With r2SCAN, we obtain for the (110) surface plane of orthorhombic Al$_2$GeO$_5$ (Cmcm) (outermost layer 2 O, subsurface O, from the bulk band edges) an electron affinity (EA) of 2.72 eV.

With r²SCAN+rVV10, we obtain for the (100) surface of Sb4(P2Se6)3 (P21/c) (ending in 2 Se over Se) a surface energy σ of 0.43 J/m2.

With HSE06, we obtain for a Zn–N defect pair (ZnIn–NO) in cubic In$_2$O$_3$ an ε(+/-) − E$_v$ of 2.23 eV and an E$_c$ − ε(+/-) of 0.37 eV.

With r²SCAN with HSE06 band edges, we obtain for Al at the Si position (AlSi) in pyrochlore O$_7$Sc$_2$Si$_2$ (Fd-3m) (remark: further charges may be stable) a PL band width W(300 K) for electron capture by the 0 state of 0.72 eV.

With HSE06, we obtain for the (10-11) surface plane of rhombohedral Ba$_4$O$_{12}$Ru$_3$Ti (R-3m) (outermost layer Ba, subsurface O, from the bulk band edges) a VBM depth below vacuum of 3.86 eV.

Calculations on the (111) surface plane of orthorhombic CdCl$_4$Na$_2$ (Pbam) (outermost layer Cl, subsurface Cl and Na) with r2SCAN yield a shift of the outer Cl atoms toward the vacuum, relative to the slab midplane of 0.05 angstrom.

With HSE06, we obtain for Al migration by the vacancy mechanism in CdTe (F-43m) (zinc-blende, on Cd's site, paired with a vacancy of Cd, charge -1) an energy barrier for three-dimensional migration of 1.77 eV and a highest transition state energy for dopant hopping of 1.77 eV.

Calculations on the (100) surface of alpha-PdBi2 (C2/m) (ending in Bi over Bi and Pd) with r2SCAN yield a direction-averaged surface stress (tensile positive) of 0.3 N/m.